1. the reaction CH3CH2OH* → CH3CH2O* + H* on Ru(0001) precovered with 0.6 cymene per nm², 1.59 nm² cell, cymene: p-cymene: RPBE//rev-vdW-DF2 (remark: any barrier to entering the layer is left out) energy of the transition state relative to the gas-phase reactant 0.81 eV
2. the reaction HCOOH* → COOH* + H* on Mo(321) precovered with 10.8 F per nm², 1.11 nm² cell: rev-vdW-DF2 (remark: this method missed its lab check on clean surfaces' barriers; any barrier to entering the layer is left out) energy of the transition state relative to the gas-phase reactant 0.01 eV